DFT results

At the rSCAN level, trigonal PdAu2In intermetallic (space group #156) shows a calculated electronic band gap of 0.0 eV.